Computed values

Calculations on Zr2O(AsO4)2 [C2/m] (evaluated at temperature T = 300 K) with r2SCAN yield a frequency at 50% cumulative lattice thermal conductivity of 65 cm⁻¹ and a frequency at 90% cumulative lattice thermal conductivity of 260 cm⁻¹.

With r2SCAN, we obtain for SrMnAsF [P4/nmm] (evaluated at temperature T = 600 K) a frequency at 50% cumulative lattice thermal conductivity of 59 cm⁻¹ and a frequency at 90% cumulative lattice thermal conductivity of 144 cm⁻¹.

Calculations on defect chalcopyrite CdGa2Te4 [I-4] (evaluated at temperature T = 600 K) with r2SCAN+rVV10 yield a frequency at 50% cumulative lattice thermal conductivity of 27 cm⁻¹ and a frequency at 90% cumulative lattice thermal conductivity of 57 cm⁻¹.

With r2SCAN, we obtain for RhSnTe [P21/c] (at 300 K) a frequency at 50% cumulative lattice thermal conductivity of 53 cm⁻¹ and a frequency at 90% cumulative lattice thermal conductivity of 124 cm⁻¹.

With r2SCAN, we obtain for Sr2Fe2OS2F2 [I4/mmm] (evaluated at temperature T = 300 K) a frequency at 50% cumulative lattice thermal conductivity of 64 cm⁻¹ and a frequency at 90% cumulative lattice thermal conductivity of 245 cm⁻¹.

With r2SCAN, we obtain for GaCrS3 [C2/c] (at 300 K) a frequency at 50% cumulative lattice thermal conductivity of 48 cm⁻¹ and a frequency at 90% cumulative lattice thermal conductivity of 98 cm⁻¹.

Calculations on MnZrSnO6 [P4_2nm] (evaluated at temperature T = 300 K) with r2SCAN+U yield a frequency at 50% cumulative lattice thermal conductivity of 84 cm⁻¹ and a frequency at 90% cumulative lattice thermal conductivity of 210 cm⁻¹.

Calculations on BaVS3 [Cc] (evaluated at temperature T = 600 K) with r2SCAN yield a frequency at 50% cumulative lattice thermal conductivity of 40 cm⁻¹ and a frequency at 90% cumulative lattice thermal conductivity of 270 cm⁻¹.

Calculations on CrWO4 [Cmmm] (evaluated at temperature T = 300 K) with r2SCAN+U yield a frequency at 50% cumulative lattice thermal conductivity of 100 cm⁻¹ and a frequency at 90% cumulative lattice thermal conductivity of 254 cm⁻¹.

Calculations on Gd2WO6 [P2_12_12_1] (evaluated at temperature T = 600 K) with r2SCAN yield a frequency at 50% cumulative lattice thermal conductivity of 43 cm⁻¹ and a frequency at 90% cumulative lattice thermal conductivity of 113 cm⁻¹.

Calculations on AgGa5Se4S4 [P-42m] (evaluated at temperature T = 300 K) with r2SCAN yield a frequency at 50% cumulative lattice thermal conductivity of 35 cm⁻¹ and a frequency at 90% cumulative lattice thermal conductivity of 97 cm⁻¹.

With r2SCAN, we obtain for Nb5Ge3 [I4/mcm] (evaluated at temperature T = 600 K) a frequency at 50% cumulative lattice thermal conductivity of 91 cm⁻¹ and a frequency at 90% cumulative lattice thermal conductivity of 199 cm⁻¹.

With r2SCAN, we obtain for NaSmGeO4 [Pnma] (at 600 K) a frequency at 50% cumulative lattice thermal conductivity of 51 cm⁻¹ and a frequency at 90% cumulative lattice thermal conductivity of 168 cm⁻¹.

With r2SCAN, we obtain for CaMgSn [P4/nmm] (evaluated at temperature T = 300 K) a frequency at 50% cumulative lattice thermal conductivity of 60 cm⁻¹ and a frequency at 90% cumulative lattice thermal conductivity of 152 cm⁻¹.

With r2SCAN+U, we obtain for NiScF6 [R-3] (evaluated at temperature T = 300 K) a frequency at 50% cumulative lattice thermal conductivity of 75 cm⁻¹ and a frequency at 90% cumulative lattice thermal conductivity of 319 cm⁻¹.

Calculations on Pd17Se15 [Pm-3m] (evaluated at temperature T = 600 K) with r2SCAN yield a frequency at 50% cumulative lattice thermal conductivity of 26 cm⁻¹ and a frequency at 90% cumulative lattice thermal conductivity of 93 cm⁻¹.

Calculations on K2Pb(OH)6 [R-3] (evaluated at temperature T = 300 K) with r2SCAN yield a frequency at 50% cumulative lattice thermal conductivity of 44 cm⁻¹ and a frequency at 90% cumulative lattice thermal conductivity of 173 cm⁻¹.

Calculations on PbO2 [Pnma] (evaluated at temperature T = 600 K) with r2SCAN yield a frequency at 50% cumulative lattice thermal conductivity of 57 cm⁻¹ and a frequency at 90% cumulative lattice thermal conductivity of 324 cm⁻¹.

Calculations on MgS [R3m] (evaluated at temperature T = 300 K) with r2SCAN yield a frequency at 50% cumulative lattice thermal conductivity of 96 cm⁻¹ and a frequency at 90% cumulative lattice thermal conductivity of 182 cm⁻¹.

With r2SCAN+rVV10, we obtain for Ba2MgP2 [Cmc2_1] (evaluated at temperature T = 300 K) a frequency at 50% cumulative lattice thermal conductivity of 44 cm⁻¹ and a frequency at 90% cumulative lattice thermal conductivity of 164 cm⁻¹.

With r2SCAN, we obtain for Ca3SiO5 [P63mc] (at 300 K) a frequency at 50% cumulative lattice thermal conductivity of 81 cm⁻¹ and a frequency at 90% cumulative lattice thermal conductivity of 227 cm⁻¹.

With r2SCAN, we obtain for Sr3SiO5 [P4/ncc] (evaluated at temperature T = 600 K) a frequency at 50% cumulative lattice thermal conductivity of 61 cm⁻¹ and a frequency at 90% cumulative lattice thermal conductivity of 354 cm⁻¹.

With r2SCAN, we obtain for Li5NCl2 [R-3m] (evaluated at temperature T = 300 K) a frequency at 50% cumulative lattice thermal conductivity of 100 cm⁻¹ and a frequency at 90% cumulative lattice thermal conductivity of 238 cm⁻¹.

Calculations on Rb2CeSc2S6 [C2/m] (evaluated at temperature T = 600 K) with r2SCAN+rVV10 yield a frequency at 50% cumulative lattice thermal conductivity of 46 cm⁻¹ and a frequency at 90% cumulative lattice thermal conductivity of 170 cm⁻¹.